Computed values

HSE06 run on Cu3SbTe4 (space group I-42m), (100) surface, 9.0 Å film (remark: doubtful: it includes the strain energy of another functional's geometry) finished: surface energy = 0.5 J/m2